DFT results

Compound  Space group  Method  Density [g/cc]  Cohesive energy Ec [eV atom⁻¹]
CaLaAsTe  F-43m, #216  r2SCAN+rVV10  5.15  4.82